Computed values

GGA-PBEsol run on hexagonal La₂O₃, interstitial tin diffusion, path: the lowest for long-range travel within one plane, charge +4 (remark: a rival form or path lies close; not checked against measurements) finished: lowest eigenvalue of the saddle-point elastic dipole tensor relative to the orientation-averaged ground state (positive for lattice expansion) = 1.2 eV, intermediate principal value of the saddle-point elastic dipole tensor relative to the orientation-averaged ground state (positive = expansive) = 6.2 eV, maximum eigenvalue of the elastic dipole difference P_saddle − ⟨P_gs⟩, with ⟨ ⟩ the average over orientations (positive = expansive) = 11.8 eV
RPBE run on bcc Fe [Im-3m], Fe migration by the vacancy mechanism, path: a nearest-neighbour hop (remark: this method missed its lab check) finished: lowest eigenvalue of the saddle-point elastic dipole tensor relative to the orientation-averaged ground state (positive for lattice expansion) = -2.2 eV, intermediate principal value of the saddle-point elastic dipole tensor relative to the orientation-averaged ground state (positive = expansive) = 3.2 eV, maximum eigenvalue of the elastic dipole difference P_saddle − ⟨P_gs⟩, with ⟨ ⟩ the average over orientations (positive = expansive) = 3.2 eV
GGA-PBEsol run on cubic Ni [Fm3̄m], nickel-vacancy-assisted migration of nickel-site copper, path: the lowest for long-range travel (remark: a rival form or path lies close; the same calculation in RPBE missed its lab check) finished: lowest eigenvalue of the saddle-point elastic dipole tensor relative to the orientation-averaged ground state (positive for lattice expansion) = -1.0 eV, intermediate principal value of the saddle-point elastic dipole tensor relative to the orientation-averaged ground state (positive = expansive) = -0.2 eV, maximum eigenvalue of the elastic dipole difference P_saddle − ⟨P_gs⟩, with ⟨ ⟩ the average over orientations (positive = expansive) = 8.1 eV
HSE06 run on HfO2 [Pca21], Sn migration by the interstitial mechanism, path: the lowest for long-range travel along one line, charge +4 (remark: depends on the cell's size; not checked against measurements) finished: lowest eigenvalue of the saddle-point elastic dipole tensor relative to the orientation-averaged ground state (positive for lattice expansion) = -21.9 eV, intermediate principal value of the saddle-point elastic dipole tensor relative to the orientation-averaged ground state (positive = expansive) = -2.6 eV, maximum eigenvalue of the elastic dipole difference P_saddle − ⟨P_gs⟩, with ⟨ ⟩ the average over orientations (positive = expansive) = 18.9 eV